Simulation summary

Ca2Al2O5 in Ima2 / r2SCAN / frequency of the most intense Raman mode 769 cm⁻¹ / Raman peak area percent (strongest line) 25 / absolute Raman efficiency of the dominant peak 11 ×10⁻⁹ per cm per sr / Raman efficiency summed over all modes 46 ×10⁻⁹ per cm per sr / average high-frequency dielectric constant ε∞ 3.21
rhombohedral AgBiSe2 in No. 166, negative charge carriers (e⁻) / HSE06+SOC / Seebeck coefficient α for a doping density of 1e+18/cm³ at 300 K -350 μV K⁻¹ / Seebeck coefficient α for a doping density of 1e+19/cm³ at 300 K -174 μV K⁻¹ / Seebeck coefficient α for a doping density of 1e+20/cm³ at 300 K -71 μV K⁻¹ / Seebeck coefficient α for a doping density of 1e+21/cm³ at 300 K -28 μV K⁻¹
CuAl3P2Se2 in P-4m2, holes / r2SCAN+SOC (remark: The undoped crystal's own electrons and holes change the coefficient by 10 μV/K or more up to 10¹⁸ per cm³ at 900 K, and the second set's often at heavier doping and lower temperature too. Those values hang on the gap, and on giving electrons and holes the same relaxation time. r2SCAN usually makes a gap too narrow. HSE06 gives these bands a gap of 1.87 eV) / Seebeck coefficient α for a doping density of 1e+18/cm³ at 900 K 629 μV K⁻¹ / Seebeck coefficient α for a doping density of 1e+19/cm³ at 900 K 583 μV K⁻¹ / Seebeck coefficient α for a doping density of 1e+20/cm³ at 900 K 387 μV K⁻¹ / Seebeck coefficient α for a doping density of 1e+21/cm³ at 900 K 188 μV K⁻¹
TlP5 in No. 26 / r2SCAN / mean onsite force constant of the thallium atoms 24 N/m / mean onsite force constant of the phosphorus atoms 184 N/m
K2SrZn2O4 in C2/m, at 300 K / r2SCAN / cubic force at classical thermal amplitudes (% of harmonic) 23 / percentage contribution of four-phonon processes to the scattering of heat-carrying phonons 13 / percent of lattice heat conduction due to interband phonon tunneling 12
Bi2Te3 in No. 164, negative charge carriers (e⁻) / HSE06+SOC / Seebeck coefficient α for a doping density of 1e+18/cm³ at 900 K -41 μV K⁻¹ / Seebeck coefficient α for a doping density of 1e+19/cm³ at 900 K -59 μV K⁻¹ / Seebeck coefficient α for a doping density of 1e+20/cm³ at 900 K -83 μV K⁻¹
CoMn2O4 in No. 141 / r2SCAN+U / ΔEf -1.84 eV atom⁻¹
Ca5Ir3O12 in P-62m / r2SCAN (remark: may be too low, without LO-TO splitting) / max. phonon frequency 672 cm⁻¹